First-principles data

Formula & System & Method & Remark & Result \\
\hline
MoF$_5$ adsorbate on the Si termination of Mo$_3$Si(110) with an existing N(CH$_3$)$_2$ adlayer (3.0 N(CH$_3$)$_2$ nm⁻²) & slab cell with a surface area of 1.35 nm² & rev-vdW-DF2 & the layer rearranges into a higher form than its reference, and a lower one may exist & net Bader charge of the adsorbate -1.97 e; change in work function due to adsorption 1.00 eV; highest harmonic vibrational frequency of the adsorbate 571 cm-1 \\
amorphous In-Ga oxide (In:Ga = 3:1) & Ga atom (bonded to 4 O at 1.80 to 1.93 Å), defect-free, quenched sample 5 & r2SCAN with semicore states & such values missed their lab check; a learned potential made the glass & quadrupole interaction constant C_Q of the ⁷¹Ga nucleus 26.1 MHz \\
4H-SiC & Mg–F complex (Mg$_\text{Si}$–F$_\text{i}$), 4H polytype, charge +1, C1 but nearly Cs symmetry, local vibrational mode: the 4th highest of 5, in a phonon gap & r2SCAN & the ground state's spin is unsure & fractional contribution to the mode kinetic energy from a Si neighbour 2.57 Å away from the Mg of the defect 0.02; angle of the mode eigenvector to the crystallographic c axis at the defect's magnesium atom 15 ° \\
CaTiO$_3$ (perovskite, 8 f.u. cell, 1 In in place of Ti, 1 F in place of O) & stress-free P1 structure, lowest-energy arrangement identified & DD-PBE0 on r2SCAN+rVV10 geometries & not checked against measurements & computed E$_{gap}$ 3.93 eV \\